DFT results

Compound & Symmetry & Method & Result \\
\hline
ScAuGe & No. 187 & DFT (r2SCAN) & density 9.35 g/cm³; energy above competing phases 17 meV/atom; cohesive energy 4.55 eV/atom; states at Fermi level 0.13 per eV per atom \\
Li2TiTeO6 & R3 & r²SCAN+rVV10 & volume 9.8 Å³/atom \\